DFT results

an isolated neutral K–Sr atom pair (lowest-energy electronic solution found, vs. two non-interacting atoms) was studied in scalar-relativistic ωB97M-V (remark: not checked against measurements), where its interaction energy (0.25 Å apart) equals 7884.0 eV, its interaction energy (0.3 Å apart) equals 5169.2 eV, its interaction energy (0.35 Å apart) equals 3599.3 eV, its interaction energy (0.4 Å apart) equals 2564.7 eV, its interaction energy (0.45 Å apart) equals 1818.6 eV and its interaction energy (0.5 Å apart) equals 1327.1 eV.
PF2_ad → PF_ad + F_ad on IrSi (011) (Si-terminated, axes b < a < c) was studied in optB88-vdW//rev-vdW-DF2 (remark: not checked against measurements), where its reaction energy (each species adsorbed separately) equals -0.93 eV.